First-principles data

| Crystal | Symmetry | Case | Method | Result |
|---|---|---|---|---|
| TeSe | No. 1 | Sb on the Te site | the study of a defect (r²SCAN+rVV10, against HSE06's band edges) | defect's formation energy in mid-gap, under the growth that favours it 0.57 eV |
| ZnBe₃Li₄Sb₄ | No. 121 | H at an interstitial site | the study of a defect (r²SCAN, against HSE06's band edges) | defect's formation energy in mid-gap, under the growth that favours it 1.48 eV |
| AgCs₆I₅ | No. 164 | H at an interstitial site | the study of a defect (r²SCAN+rVV10, against HSE06's band edges) | defect's formation energy in mid-gap, under the growth that favours it 1.29 eV; formation energy of interstitial H⁺ at the valence-band top -0.16 eV |
| KYMgSeS2 | R3m | P on S's site | the study of a defect (r²SCAN, against HSE06's band edges) | defect's formation energy in mid-gap, under the growth that favours it 1.15 eV |